| compound | space group | case | method | formation energy from the elements [eV/atom] |
|---|---|---|---|---|
| HfZrNi2Si2Ge2 | Pmm2 | 1 + 1 superlattice | r²SCAN | -0.59 |